r2SCAN predicts that Ga<sub>4</sub>SnSb<sub>2</sub>Te [I-42m, No. 121] has a ρ of 5.429 g/cm³, an average distance from each atom to its closest neighbor of 2.645 Å, a lattice parameter a of 6.162 Å, a unit cell dimension c of 12.39 Å and a mean distance between the tellurium site and the 4 closest atoms of 2.752 Å.